Simulation summary

## ordered Hf₀.₅Ti₀.₅SSe (space group P2/m), freestanding sheet, 2 layers thick
LDA (VWN) results
density of states within about 0.2 eV of the Fermi level: 0.132 states/eV per atom